Tb2Pd2In [P4/mbm] | r2SCAN meta-GGA | superconducting Tc at mu* = 0.10 in the absence of 4f moments 0.43 K | superconducting Tc at mu* = 0.16 in the absence of 4f moments 0.00 K
TbCd3 [#194] | r2SCAN meta-GGA | superconducting Tc at mu* = 0.10 in the absence of 4f moments 0.44 K | superconducting Tc at mu* = 0.16 in the absence of 4f moments 0.00 K
DyPdIn [#189] | r2SCAN meta-GGA | superconducting Tc at mu* = 0.10 in the absence of 4f moments 5.5 K | superconducting Tc at mu* = 0.16 in the absence of 4f moments 3.3 K